First-principles data

With transition-state theory on r2SCAN+rVV10, we obtain for the reaction O-H* + Ru(EtCp)2 → O-Ru(EtCp)* + EtCpH (Ru(EtCp)2 = bis(ethylcyclopentadienyl)ruthenium) at a full inhibitor layer of (dimethylamino)trimethylsilane (bound by SiMe3(NMe2) + H* → SiC3H9* + C2H7N; 2.7 per nm²), less one molecule per cell, on a-Al2O3 slab with 7.2 surface OH per nm² (1.11 nm² cell, gas at 10 Pa) (remark: not checked against measurements; an unconfirmed saddle; one patch of a glass that a learned potential made; the slab has a lower form; with estimated vibrations) a log10 of net reaction events per site per second at 150 °C, disregarding competing reactions of -25.6, a log10 of net reaction events per site per second at 250 °C, disregarding competing reactions of -21.2 and a log10 of net reaction events per site per second at 350 °C, disregarding competing reactions of -18.2.